Calculations on a neutral As-on-Nb antisite in NbAs2 (I4/mmm) (27-atom cell) with PBE+D3(BJ) yield a density of states within about 0.4 eV of the Fermi level of 0.441 states/eV per atom. With PBE, we obtain for a neutral Ba monovacancy (site 2 of 3) in Ba2 O6 Sn1 Ta1 (P4/mmm) (40-atom cell) a density of states within about 0.4 eV of the Fermi level of 0.110 states/eV per atom. Calculations on a neutral Mo vacancy in cubic perovskite BaMoO3 (Pm-3m) (40-atom cell) with WC yield a density of states within about 0.4 eV of the Fermi level of 0.351 states/eV per atom. Calculations on a substitutional Bi impurity at the Te site in 1T-IrTe2 (1 in 18) with PBE+D3(BJ) yield a density of states within about 0.4 eV of the Fermi level of 0.443 states/eV per atom. With r2SCAN+rVV10, we obtain for Ge3 Si5 Sn6 (P1) a density of states within about 0.4 eV of the Fermi level of 0.074 states/eV per atom. With r2SCAN, we obtain for Sb substituting for Ge (site 2 of 6) in Sn2Ge3Si3 (P1) (1 in 12) a density of states within about 0.4 eV of the Fermi level of 0.122 states/eV per atom. Calculations on a substitutional Hf impurity at the Ta site (site 2 of 2) in C5 Nb1 Ta2 Ti2 (R3m) (16.7% Hf) with PBE yield a density of states within about 0.4 eV of the Fermi level of 0.285 states/eV per atom. Calculations on neutral interstitial Sn in Sn (P63/mmc) (32-atom cell) with revTPSS yield a density of states within about 0.4 eV of the Fermi level of 0.204 states/eV per atom. Calculations on a substitutional Hf impurity at the Sc site in C1 Ru3 Sc1 (Pm-3m) (12.5% Hf) with PBE yield a density of states within about 0.4 eV of the Fermi level of 0.632 states/eV per atom. Calculations on a neutral Ni vacancy (next to 4 As and 8 Ni) in Ni6InAs (P4/mmm) (32-atom cell) with PBE yield a density of states within about 0.4 eV of the Fermi level of 0.772 states/eV per atom. With rev-vdW-DF2, we obtain for Ga substituting for Zr in ZrWSe2Te2 (P3m1) (1 in 4) a density of states within about 0.4 eV of the Fermi level of 0.205 states/eV per atom. With PBEsol, we obtain for a substitutional N impurity at the C site (site 2 of 4) in C4 Nb1 Si3 (P3m1) (1 in 16) a density of states within about 0.4 eV of the Fermi level of 0.252 states/eV per atom. With optB88-vdW, we obtain for a substitutional Al impurity at the Si site (site 2 of 4) in ordered Ge0.5SiSn0.5C (P3m1) (1 in 12) a density of states within about 0.4 eV of the Fermi level of 0.131 states/eV per atom. Calculations on Ag1 Li1 (I41/amd) with revPBE yield a density of states within about 0.4 eV of the Fermi level of 0.305 states/eV per atom. With PBE, we obtain for Co1 Ni1 Pd1 Pt1 (Pmmm) a density of states within about 0.4 eV of the Fermi level of 1.370 states/eV per atom, a spin polarisation near the Fermi level of -64.03 % and a largest spin moment on one atom of 2.018 μB. Calculations on C3 Ge1 Pb4 (P-43m) with PBE yield a density of states within about 0.4 eV of the Fermi level of 0.230 states/eV per atom.